Calculated properties

With r2SCAN meta-GGA, we obtain for Pt on Al's site in ScAl (Pm-3m) a Bader charge on Pt of -2.45 e, a magnetic moment on the Pt atom of 0 μ_B, an Ω_rel of -2.5 Å³, a minimum Pt-Sc distance of 2.87 Å and a minimum Pt-Al distance of 3.39 Å.